First-principles data

Task: estimate the PBE+D3 result for Ga₃PAs₂ [Imm2, #44].
Answer: volume 22.6 Å^3/atom